DFT results

crystal, system, functional, remark, Ga 1s XPS binding energy shift (initial-state approximation) referenced to the mean of all Ga sites in the defect-free film [eV], initial-state gallium 1s core-electron binding energy minus that of the same atom without the defect [eV]
amorphous InGaZnO4 (cooled at 270 K/ps), "Ga atom (bonded to 5 O; to 4 O without the defect; 2.56 Å from the defect) at interstitial H (charge -1; as a hydroxyl; nearest metals Ga at 2.5 Å, Ga at 2.6 Å, Zn at 2.6 Å, Ga at 2.8 Å and Zn at 2.9 Å)", r2SCAN, "not checked against measurements; a learned potential made the glass; it may ionize in a larger cell; metals trap two of the electrons, and in HSE06 such forms are almost never as stable as charge +1; without the cell's charged background, about 0.2 eV higher per unit of positive charge; with the core hole its sign may differ", 0.20, 0.43